Computed values

Within PBEsol, AuGa2 (Fm-3m) (+2.4% uniaxial strain along [001], other dimensions held) is found to have a mean distance to the nearest neighbour of 2.656 Å, a shortest distance from Ga to its first shell of neighbours of 2.656 Å and a longest distance from Ga to its first shell of neighbours of 2.656 Å.